First-principles data

When tmm adsorbed on Ru(0001) precovered with 9.8 O per nm² (1.02 nm² cell, tmm: trimethylenemethane) is calculated with rev-vdW-DF2, the closest C(ads)–Ru(surf) contact is 2.17 Å and the intramolecular C–C bond length of the adsorbed species is 1.45 Å.
We ran rev-vdW-DF2 on aniline adsorbed on bare RuAl(110) (coverage 1.00 per nm², intact) and found that its shortest bond length between an C atom of the adsorbate and an Ru atom of the surface is 2.20 Å.